Simulation summary

formula & system & method & remark & initial-state Zn 1s binding-energy shift (relative to its element's mean in the defect-free film) [eV] & initial-state Zn 1s binding-energy shift (relative to the same atom without the defect) [eV] \\
\hline
InGaZnO$_{4}$ in a low-density amorphous state at 4.75 g/cm³ & Zn atom (neighbours O at 1.80, 1.88 and 2.09 Å; nearest metal Ga at 2.83 Å; 2.53 Å from the defect) at an O vacancy (charge +2; the missing O was bonded to 1 In and 2 Zn; nearest metals In at 2.3 Å, Zn at 2.5 Å, Zn at 2.8 Å, Ga at 3.2 Å and Ga at 3.4 Å) & r2SCAN meta-GGA & not checked against measurements; a learned potential made the glass; without the cell's charged background, about 0.2 eV higher per unit of positive charge; with the core hole its sign may differ & 1.66 & 1.79 \\